When ordered AgIn₀.₅Ga₀.₅TeSe (110) [C2, #5] is calculated with HSE06, as a correction to r2SCAN+rVV10, the ionisation energy by HSE06 at the most stable face is 5.66 eV and the electron affinity by HSE06 is 4.42 eV.

We ran HSE06, as a correction to r2SCAN+rVV10 on Cu₂ZnSiTe₂S₂ (100) [C2, #5] (remark: about 0.5 eV more on a face of like energy) and found that its ionisation energy by HSE06 at the most stable face is 5.04 eV and its electron affinity by HSE06 is 3.05 eV.

When ordered Bi₂Se₀.₇₅S₂.₂₅ (001) [P-1, #2] is calculated with HSE06, as a correction to r2SCAN+rVV10, the ionisation energy by HSE06 at the most stable face is 5.83 eV and the electron affinity by HSE06 is 4.19 eV.

We ran HSE06, as a correction to r2SCAN+rVV10 on the (010) surface of Zn3SeS2 [Cc] and found that its ionisation energy by HSE06 at the most stable face is 6.55 eV and its electron affinity by HSE06 is 3.51 eV.

We ran HSE06, as a correction to r2SCAN+rVV10 on the (001) surface of Cs2Cd2S3 [C2/m] and found that its ionisation energy by HSE06 at the most stable face is 3.58 eV and its electron affinity by HSE06 is 1.03 eV.

We ran HSE06, as a correction to r2SCAN+rVV10 on SrSnO₂ (001) [Pmmn, #59] and found that its ionisation energy by HSE06 at the most stable face is 5.74 eV and its electron affinity by HSE06 is 3.94 eV.

When alpha-PbO (001) is calculated with HSE06, as a correction to r2SCAN+rVV10, the ionisation energy by HSE06 at the most stable face is 4.51 eV and the electron affinity by HSE06 is 2.64 eV.

We ran HSE06, as a correction to r2SCAN+rVV10 on AgIn₂AsSe₂ (001) [I-4m2, #119] and found that its ionisation energy by HSE06 at the most stable face is 5.45 eV and its electron affinity by HSE06 is 4.81 eV.